Simulation summary

Compound	Space group	Method	Result
Y3Se2S2	C2/m	r²SCAN+rVV10	mean Bader basin volume (Y) 15.1 Å³; mean Bader basin volume (Se) 34.8 Å³; mean Bader basin volume (S) 32.5 Å³
MgNbIrZn	No. 216	r2SCAN	mean Bader basin volume (Mg) 5.2 Å³; mean Bader basin volume (Nb) 15.7 Å³; mean Bader basin volume (Ir) 25.8 Å³; mean Bader basin volume (Zn) 14.5 Å³
La12Ir6In	Im-3	r2SCAN	mean Bader basin volume (La) 27.9 Å³; mean Bader basin volume (Ir) 29.4 Å³; mean Bader basin volume (In) 50.5 Å³
SrYCuTe3	No. 11	r²SCAN+rVV10	mean Bader basin volume (Sr) 20.3 Å³; mean Bader basin volume (Y) 16.1 Å³; mean Bader basin volume (Cu) 15.6 Å³; mean Bader basin volume (Te) 43.6 Å³
Fe3Se4S2	No. 6	r2SCAN	mean Bader basin volume (Fe) 9.9 Å³; mean Bader basin volume (Se) 18.7 Å³; mean Bader basin volume (S) 17.5 Å³
Hf2SeS2	No. 71	r2SCAN	mean Bader basin volume (Hf) 13.1 Å³; mean Bader basin volume (Se) 28.4 Å³; mean Bader basin volume (S) 24.6 Å³
Ca4AuIn3	No. 123	r2SCAN	mean Bader basin volume (Ca) 15.1 Å³; mean Bader basin volume (Au) 36.1 Å³; mean Bader basin volume (In) 39.8 Å³
FeNi6Pd	No. 123	r2SCAN	mean Bader basin volume (Fe) 10.1 Å³; mean Bader basin volume (Ni) 10.9 Å³; mean Bader basin volume (Pd) 14.6 Å³
Ag2TiTe3O12	No. 12	r2SCAN	mean Bader basin volume (Ag) 22.9 Å³; mean Bader basin volume (Ti) 6.7 Å³; mean Bader basin volume (Te) 8.4 Å³; mean Bader basin volume (O) 13.9 Å³
Y2MnAgC	No. 123	r2SCAN	mean Bader basin volume (Y) 15.9 Å³; mean Bader basin volume (Mn) 17.5 Å³; mean Bader basin volume (Ag) 31.9 Å³; mean Bader basin volume (C) 15.8 Å³
CaCo2In3	No. 63	r2SCAN	mean Bader basin volume (Ca) 14.8 Å³; mean Bader basin volume (Co) 16.9 Å³; mean Bader basin volume (In) 24.2 Å³
V3Mo2Cr	No. 65	r2SCAN	mean Bader basin volume (V) 11.7 Å³; mean Bader basin volume (Mo) 17.2 Å³; mean Bader basin volume (Cr) 13.4 Å³